- AlGaCuO4 (space group P4_122): DFT-r2SCAN separation of the two highest valence bands in the VBM spin channel 0.00 eV
- Lu2SrS4 (space group Pnma): DFT-r2SCAN hole mass along the a-axis 0.42 m₀, effective hole mass along the crystallographic c axis 1.5 m₀, mh* along b 2.4 m₀